Compound, System, Functional, Remark, ²H quadrupole coupling C_Q (eQV_zz/h) [MHz], EFG tensor asymmetry
a-InGaZnO₄ at a low density of 5.24 g/cm³, "H atom (neighbours Ga at 1.59 Å (which has 4 O), Zn at 1.91 Å (3 O); nearest O at 2.76 and 2.84 Å) at an O vacancy holding two H (charge 0; as two H on metals; the missing O was bonded to 2 Ga and 1 Zn; nearest metals Ga at 1.9 Å, Zn at 2.1 Å, Ga at 2.2 Å, In at 3.4 Å and Ga at 3.7 Å)", r2SCAN meta-GGA, "such values missed their lab check, which had only other elements; a learned potential made the glass", 0.085, 0.09